HSE06 predicts that the (110) surface of Cs3BiO3 (P213) (ending in O over CsO2, from the bulk band edges) has an electron affinity (EA) of 0.37 eV.

HSE06 predicts that VCu3Te2Se2 (110) (Cmm2) (a half layer of Cu termination above Te, from the bulk band edges) has an electron affinity (EA) of 3.33 eV.